DFT results

With r2SCAN, we obtain for the (11-20) surface plane of Ag1 F2 Ni1 (space group R-3m) (film 4.4 angstroms in thickness) a mean nearest-neighbour distance of 2.107 angstrom, a film thickness (nucleus to nucleus) of 2.941 angstrom and a shortest interatomic distance of 1.875 angstrom. With PBEsol, we obtain for the (11-20) surface plane of Ag1 Al4 Co2 (space group R3m) (film 7.0 angstroms in thickness) a mean nearest-neighbour distance of 2.453 angstrom, a film thickness (nucleus to nucleus) of 5.754 angstrom and a shortest interatomic distance of 2.270 angstrom.